Formula & Symmetry & Functional & Result \\
\hline
NbOBr2 (niobium oxydibromide) & C2 & a switching path (energies and Berry phases in r2SCAN+rVV10) & ideal switching field 1.1 MV/cm \\
WO3 (tungstia) & Amm2 & a switching path (energies and Berry phases in r2SCAN) & ideal switching field 7.5 MV/cm \\
Pb2DySbO6 & R3 & a switching path (energies and Berry phases in r2SCAN) & ideal switching field 5.8 MV/cm \\
K2Pb(OH)6 & R-3 & a symmetry test for polarity (on r2SCAN+rVV10's structure) & ideal switching field 0.0 MV/cm \\
ice XIc (dihydrogen monoxide) & - & a switching path (energies and Berry phases in r2SCAN+rVV10) & ideal switching field 59.4 MV/cm \\
manganese tin fluoride MnSn2F6 & Fmm2 & a switching path (energies and Berry phases in r2SCAN+rVV10) & ideal switching field 11.1 MV/cm \\
calcium tin fluoride CaSn2F6 & Fmm2 & a switching path (energies and Berry phases in r2SCAN+rVV10) & ideal switching field 15.8 MV/cm \\
intermetallic NaMgBi & P6_3mc & a switching path (energies and Berry phases in r2SCAN+rVV10) & ideal switching field 13.5 MV/cm; ideal switching-to-depolarizing field ratio Esw/E_dep (E_dep = P/ε_0) 5.62 % \\
Nb10O23I4 & Cmm2 & a switching path (energies and Berry phases in r2SCAN+rVV10) & ideal switching field 3.3 MV/cm \\
PbCl4 (tetrachloroplumbane) & C2/c & a symmetry test for polarity (on r2SCAN+rVV10's structure) & ideal switching field 0.0 MV/cm \\
GaO(OH) (gallium oxide hydroxide) & R3m & a switching path (energies and Berry phases in PBEsol) & ideal switching field 3.7 MV/cm \\
cesium yttrium fluoride Cs2YF5 & P4/mmm & a symmetry test for polarity (on r2SCAN's structure) & ideal switching field 0.0 MV/cm \\